DFT results

## spinel Co2CuS4
DFT-LDA results
remark: doubtful: it includes the strain energy of another functional's geometry
E_mix (ref. Co3S4 and Cu3S4, both Fd-3m): -116.4 meV atom⁻¹